Computed values

Compound & Space group & System & expt. & Theory & Remark & Result \\
\hline
Li$_4$Nb$_3$TeO$_{12}$ & P1, no. 1 & (1$\bar{1}$0) surface & - & DFT (r2SCAN) & perhaps lowered by a distortion & surface energy σ 0.66 J/m2 \\
Ca2Pd6P3 & P-62m & - & - & DFT (r2SCAN) & - & shear modulus μ 44 GPa; E-modulus 117 GPa \\
C40 titanium disilicide & - & (11$\bar{2}$1) surface & TiSi2 (Fddd): work function 3.95 eV & DFT (r2SCAN) & - & WF 4.12 eV \\
Ti$_3$GeO$_8$ & Amm2, no. 38 & - & - & r²SCANh & - & calculated E$_g$ 2.96 eV \\